Simulation summary

[HSE06] alpha-osmium tetraphosphide: computed band gap = 1.27 eV; vs measured: band gap 0.4 eV (r, CdP4 type, powder, 300 to 500 K, thermal gap, twice the resistivity activation energy, resistivity vs temperature)